Within B3LYP, o-BH$_4$Li is found to have a cell parameter a of 7.484 angstrom, a cell length b of 4.448 angstrom and a lattice constant c of 6.532 angstrom.

Within DFT (LDA), β-Ag$_2$MoO$_4$ is found to have a cell parameter a of 9.069 angstrom. Experiment gives Ag2MoO4 (Fd-3m) a = 9.26 Å (spinel).